Nb3 O10 Rb1 Sr2 [#123], hole transport; HSE06 with spin–orbit coupling; thermopower S with 1e+18 carriers/cm³ at 900 K 831 uV/K; thermopower S with 1e+19 carriers/cm³ at 900 K 633 uV/K; thermopower S with 1e+20 carriers/cm³ at 900 K 434 uV/K; thermopower S with 1e+21 carriers/cm³ at 900 K 233 uV/K
Ge1 Ho1 Li1 [#189], hole transport; r²SCAN with spin–orbit coupling (remark: The undoped crystal's own electrons and holes change the coefficient by 10 μV/K or more up to 10²⁰ per cm³ at 300 K, up to 10²⁰ at 600 K and up to 10²¹ at 900 K, and the second set's often at heavier doping and lower temperature too. Those values, of which some even have their sign reversed, hang on the overlap, and on giving electrons and holes the same relaxation time. r2SCAN can close a real gap. In the DFT code and without spin-orbit coupling, HSE06 gives these bands no gap); thermopower S with 1e+18 carriers/cm³ at 900 K -26 uV/K; thermopower S with 1e+19 carriers/cm³ at 900 K -23 uV/K; thermopower S with 1e+20 carriers/cm³ at 900 K 2 uV/K; thermopower S with 1e+21 carriers/cm³ at 900 K 87 uV/K
barium borophosphate [#152], hole transport; r²SCAN with spin–orbit coupling; thermopower S with 1e+18 carriers/cm³ at 900 K 730 uV/K; thermopower S with 1e+19 carriers/cm³ at 900 K 532 uV/K; thermopower S with 1e+20 carriers/cm³ at 900 K 333 uV/K; thermopower S with 1e+21 carriers/cm³ at 900 K 132 uV/K
Hg2Cd2ZnSe5 [I-4m2], holes; HSE06 with spin–orbit coupling; thermopower S with 1e+18 carriers/cm³ at 900 K 223 uV/K; thermopower S with 1e+19 carriers/cm³ at 900 K 445 uV/K; thermopower S with 1e+20 carriers/cm³ at 900 K 263 uV/K; thermopower S with 1e+21 carriers/cm³ at 900 K 109 uV/K
In3 Ru1 [#136], electrons as charge carriers; r²SCAN with spin–orbit coupling (remark: The undoped crystal's own electrons and holes change the coefficient by 10 μV/K or more up to 10¹⁹ per cm³ at 600 K and up to 10²⁰ at 900 K, and the second set's often at heavier doping and lower temperature too. Those values, of which some even have their sign reversed, hang on the gap, and on giving electrons and holes the same relaxation time. HSE06 gives these bands a gap of 0.56 eV); thermopower S with 1e+18 carriers/cm³ at 900 K 164 uV/K; thermopower S with 1e+19 carriers/cm³ at 900 K 135 uV/K; thermopower S with 1e+20 carriers/cm³ at 900 K -154 uV/K; thermopower S with 1e+21 carriers/cm³ at 900 K -204 uV/K
Mg2 N8 Si5 [#9], electrons as charge carriers; r²SCAN with spin–orbit coupling; thermopower S with 1e+18 carriers/cm³ at 900 K -531 uV/K; thermopower S with 1e+19 carriers/cm³ at 900 K -334 uV/K; thermopower S with 1e+20 carriers/cm³ at 900 K -154 uV/K
Lu2WO6 [P2/c], electrons; HSE06 with spin–orbit coupling (remark: The electrons are so heavy that they may hop rather than move in bands, which the calculation assumes); thermopower S with 1e+18 carriers/cm³ at 900 K -810 uV/K; thermopower S with 1e+19 carriers/cm³ at 900 K -611 uV/K; thermopower S with 1e+20 carriers/cm³ at 900 K -413 uV/K; thermopower S with 1e+21 carriers/cm³ at 900 K -215 uV/K
CdSnAsP [Cc], holes; HSE06 with spin–orbit coupling; thermopower S with 1e+18 carriers/cm³ at 900 K 547 uV/K; thermopower S with 1e+19 carriers/cm³ at 900 K 439 uV/K; thermopower S with 1e+20 carriers/cm³ at 900 K 256 uV/K; thermopower S with 1e+21 carriers/cm³ at 900 K 111 uV/K
Ba1 Ge2 Ru2 [#70], hole transport; r²SCAN with spin–orbit coupling (remark: The undoped crystal's own electrons and holes change the coefficient by 10 μV/K or more up to 10²¹ per cm³ at 300 K, up to 10²¹ at 600 K and up to 10²¹ at 900 K, and the second set's often at heavier doping and lower temperature too. Those values hang on the overlap, and on giving electrons and holes the same relaxation time. HSE06 gives these bands no gap); thermopower S with 1e+18 carriers/cm³ at 900 K 17 uV/K; thermopower S with 1e+19 carriers/cm³ at 900 K 18 uV/K; thermopower S with 1e+20 carriers/cm³ at 900 K 20 uV/K; thermopower S with 1e+21 carriers/cm³ at 900 K 35 uV/K
strontium metaniobate [#55], electrons as charge carriers; r²SCAN with spin–orbit coupling; thermopower S with 1e+18 carriers/cm³ at 900 K -655 uV/K; thermopower S with 1e+19 carriers/cm³ at 900 K -457 uV/K; thermopower S with 1e+20 carriers/cm³ at 900 K -263 uV/K; thermopower S with 1e+21 carriers/cm³ at 900 K -99 uV/K
YbZn2As2 [P-3m1], holes; r²SCAN with spin–orbit coupling (remark: The undoped crystal's own electrons and holes change the coefficient by 10 μV/K or more up to 10²¹ per cm³ at 300 K, up to 10²¹ at 600 K and up to 10²¹ at 900 K, and the second set's often at heavier doping and lower temperature too. Those values, of which some even have their sign reversed, hang on the overlap, and on giving electrons and holes the same relaxation time. r2SCAN can close a real gap. HSE06 gives these bands a gap of 0.55 eV; The holes are so heavy that they may hop rather than move in bands, which the calculation assumes); thermopower S with 1e+18 carriers/cm³ at 900 K -82 uV/K; thermopower S with 1e+19 carriers/cm³ at 900 K -82 uV/K; thermopower S with 1e+20 carriers/cm³ at 900 K -83 uV/K; thermopower S with 1e+21 carriers/cm³ at 900 K -90 uV/K
cesium magnesium triiodide [#194], electrons as charge carriers; r²SCAN with spin–orbit coupling; thermopower S with 1e+18 carriers/cm³ at 900 K -617 uV/K; thermopower S with 1e+19 carriers/cm³ at 900 K -420 uV/K; thermopower S with 1e+20 carriers/cm³ at 900 K -230 uV/K; thermopower S with 1e+21 carriers/cm³ at 900 K -84 uV/K
Ag5 P1 S4 Te2 [#38], electrons as charge carriers; r²SCAN with spin–orbit coupling (remark: The undoped crystal's own electrons and holes change the coefficient by 10 μV/K or more up to 10²⁰ per cm³ at 300 K, up to 10²⁰ at 600 K and up to 10²⁰ at 900 K, and the second set's often at heavier doping and lower temperature too. Those values hang on the overlap, and on giving electrons and holes the same relaxation time. r2SCAN can close a real gap. HSE06 gives these bands a gap of 0.16 eV); thermopower S with 1e+18 carriers/cm³ at 900 K -60 uV/K; thermopower S with 1e+19 carriers/cm³ at 900 K -62 uV/K; thermopower S with 1e+20 carriers/cm³ at 900 K -72 uV/K; thermopower S with 1e+21 carriers/cm³ at 900 K -12 uV/K
K2(HCO3)F·H2O [#11], electrons as charge carriers; HSE06 with spin–orbit coupling; thermopower S with 1e+18 carriers/cm³ at 900 K -572 uV/K; thermopower S with 1e+19 carriers/cm³ at 900 K -375 uV/K; thermopower S with 1e+20 carriers/cm³ at 900 K -187 uV/K
Ag2 Cd1 S2 Se2 Si1 [#42], electrons as charge carriers; r²SCAN with spin–orbit coupling; thermopower S with 1e+18 carriers/cm³ at 900 K -412 uV/K; thermopower S with 1e+19 carriers/cm³ at 900 K -228 uV/K; thermopower S with 1e+20 carriers/cm³ at 900 K -85 uV/K
Ge1 La2 Mo1 O8 [#82], hole transport; r²SCAN with spin–orbit coupling (remark: The holes are so heavy that they may hop rather than move in bands, which the calculation assumes); thermopower S with 1e+18 carriers/cm³ at 900 K 866 uV/K; thermopower S with 1e+19 carriers/cm³ at 900 K 668 uV/K; thermopower S with 1e+20 carriers/cm³ at 900 K 470 uV/K; thermopower S with 1e+21 carriers/cm³ at 900 K 271 uV/K
Rb2Mg(H2P2O7)2·2H2O [#2], electrons as charge carriers; HSE06 with spin–orbit coupling; thermopower S with 1e+18 carriers/cm³ at 900 K -550 uV/K; thermopower S with 1e+19 carriers/cm³ at 900 K -353 uV/K; thermopower S with 1e+20 carriers/cm³ at 900 K -168 uV/K
diindium trisulfide [#44], electrons as charge carriers; r²SCAN with spin–orbit coupling; thermopower S with 1e+18 carriers/cm³ at 900 K -446 uV/K; thermopower S with 1e+19 carriers/cm³ at 900 K -254 uV/K; thermopower S with 1e+20 carriers/cm³ at 900 K -99 uV/K
Ge1 Nb1 Rh1 [#62], hole transport; r²SCAN with spin–orbit coupling (remark: The undoped crystal's own electrons and holes change the coefficient by 10 μV/K or more up to 10²¹ per cm³ at 300 K, up to 10²¹ at 600 K and up to 10²¹ at 900 K, and the second set's often at heavier doping and lower temperature too. Those values hang on the overlap, and on giving electrons and holes the same relaxation time. HSE06 gives these bands no gap); thermopower S with 1e+18 carriers/cm³ at 900 K 13 uV/K; thermopower S with 1e+19 carriers/cm³ at 900 K 13 uV/K; thermopower S with 1e+20 carriers/cm³ at 900 K 15 uV/K; thermopower S with 1e+21 carriers/cm³ at 900 K 30 uV/K
SrSbF5 [Pbcm], electrons; HSE06 with spin–orbit coupling; thermopower S with 1e+18 carriers/cm³ at 900 K -682 uV/K; thermopower S with 1e+19 carriers/cm³ at 900 K -484 uV/K; thermopower S with 1e+20 carriers/cm³ at 900 K -291 uV/K; thermopower S with 1e+21 carriers/cm³ at 900 K -115 uV/K
F5 Ge2 O1 [#12], hole transport; HSE06 with spin–orbit coupling; thermopower S with 1e+18 carriers/cm³ at 900 K 789 uV/K; thermopower S with 1e+19 carriers/cm³ at 900 K 591 uV/K; thermopower S with 1e+20 carriers/cm³ at 900 K 392 uV/K; thermopower S with 1e+21 carriers/cm³ at 900 K 191 uV/K
Cu1 S3 Sn1 Y1 [#11], hole transport; r²SCAN with spin–orbit coupling; thermopower S with 1e+18 carriers/cm³ at 900 K 725 uV/K; thermopower S with 1e+19 carriers/cm³ at 900 K 528 uV/K; thermopower S with 1e+20 carriers/cm³ at 900 K 335 uV/K; thermopower S with 1e+21 carriers/cm³ at 900 K 164 uV/K
O5 Sr1 Te1 Zn1 [#15], hole transport; r²SCAN with spin–orbit coupling; thermopower S with 1e+18 carriers/cm³ at 900 K 838 uV/K; thermopower S with 1e+19 carriers/cm³ at 900 K 639 uV/K; thermopower S with 1e+20 carriers/cm³ at 900 K 441 uV/K; thermopower S with 1e+21 carriers/cm³ at 900 K 242 uV/K
Bi2 S4 Sn3 Te2 [#166], hole transport; HSE06 with spin–orbit coupling; thermopower S with 1e+18 carriers/cm³ at 900 K 15 uV/K; thermopower S with 1e+19 carriers/cm³ at 900 K 64 uV/K; thermopower S with 1e+20 carriers/cm³ at 900 K 213 uV/K; thermopower S with 1e+21 carriers/cm³ at 900 K 78 uV/K
Cl2 Ge3 La3 [#12], hole transport; r²SCAN with spin–orbit coupling (remark: The undoped crystal's own electrons and holes change the coefficient by 10 μV/K or more up to 10²¹ per cm³ at 300 K, up to 10²¹ at 600 K and up to 10²¹ at 900 K, and the second set's often at heavier doping and lower temperature too. Those values, of which some even have their sign reversed, hang on the overlap, and on giving electrons and holes the same relaxation time. r2SCAN can close a real gap. HSE06 gives these bands no gap); thermopower S with 1e+18 carriers/cm³ at 900 K -32 uV/K; thermopower S with 1e+19 carriers/cm³ at 900 K -32 uV/K; thermopower S with 1e+20 carriers/cm³ at 900 K -33 uV/K; thermopower S with 1e+21 carriers/cm³ at 900 K -41 uV/K
Au3 Nb1 Te4 [#215], hole transport; r²SCAN with spin–orbit coupling (remark: The undoped crystal's own electrons and holes change the coefficient by 10 μV/K or more up to 10¹⁸ per cm³ at 900 K, and the second set's often at heavier doping and lower temperature too. Those values hang on the gap, and on giving electrons and holes the same relaxation time. r2SCAN usually makes a gap too narrow. HSE06 gives these bands a gap of 1.46 eV); thermopower S with 1e+18 carriers/cm³ at 900 K 580 uV/K; thermopower S with 1e+19 carriers/cm³ at 900 K 421 uV/K; thermopower S with 1e+20 carriers/cm³ at 900 K 244 uV/K; thermopower S with 1e+21 carriers/cm³ at 900 K 130 uV/K
austinite calcium zinc arsenate hydroxide, electrons as charge carriers; HSE06 with spin–orbit coupling; thermopower S with 1e+18 carriers/cm³ at 900 K -524 uV/K; thermopower S with 1e+19 carriers/cm³ at 900 K -327 uV/K; thermopower S with 1e+20 carriers/cm³ at 900 K -148 uV/K
Cd1 P4 Si2 Zn1 [#82], hole transport; HSE06 with spin–orbit coupling; thermopower S with 1e+18 carriers/cm³ at 900 K 739 uV/K; thermopower S with 1e+19 carriers/cm³ at 900 K 541 uV/K; thermopower S with 1e+20 carriers/cm³ at 900 K 346 uV/K; thermopower S with 1e+21 carriers/cm³ at 900 K 168 uV/K
Cd4ZnTe5 [R3m], holes; HSE06 with spin–orbit coupling; thermopower S with 1e+18 carriers/cm³ at 900 K 604 uV/K; thermopower S with 1e+19 carriers/cm³ at 900 K 407 uV/K; thermopower S with 1e+20 carriers/cm³ at 900 K 221 uV/K; thermopower S with 1e+21 carriers/cm³ at 900 K 83 uV/K
CuAu-ordered CuInS2 [P-4m2], electrons; HSE06 with spin–orbit coupling; thermopower S with 1e+18 carriers/cm³ at 900 K -402 uV/K; thermopower S with 1e+19 carriers/cm³ at 900 K -215 uV/K; thermopower S with 1e+20 carriers/cm³ at 900 K -80 uV/K
lanthanum zirconium oxide [#36], electrons as charge carriers; HSE06 with spin–orbit coupling; thermopower S with 1e+18 carriers/cm³ at 900 K -661 uV/K; thermopower S with 1e+19 carriers/cm³ at 900 K -463 uV/K; thermopower S with 1e+20 carriers/cm³ at 900 K -265 uV/K; thermopower S with 1e+21 carriers/cm³ at 900 K -77 uV/K
Ba2Ti4O9F2 [C2/m], electrons; HSE06 with spin–orbit coupling; thermopower S with 1e+18 carriers/cm³ at 900 K -752 uV/K; thermopower S with 1e+19 carriers/cm³ at 900 K -553 uV/K; thermopower S with 1e+20 carriers/cm³ at 900 K -354 uV/K; thermopower S with 1e+21 carriers/cm³ at 900 K -153 uV/K